formula & symmetry & functional & basal-plane ρλ [10⁻¹⁶ Ω m²] & ρ$_{0λ}$ along c [10⁻¹⁶ Ω m²] \\
\hline
scandium hafnium nitride (ScHfN$_{2}$) & P4/mmm, tetragonal & GAM & 10.70 & 11.24 \\